* LiHF2 [R-3m]: r2SCAN meta-GGA root-mean-square displacement of lithium along the c axis at 298 K 0.143 Å, r.m.s. amplitude of thermal vibration of Li transverse to the c-axis at T = 298 K 0.133 Å, root-mean-square displacement of hydrogen along the c axis at 298 K 0.155 Å, r.m.s. amplitude of thermal vibration of H transverse to the c-axis at T = 298 K 0.153 Å, root-mean-square displacement of fluorine along the c axis at 298 K 0.116 Å, r.m.s. amplitude of thermal vibration of F transverse to the c-axis at T = 298 K 0.131 Å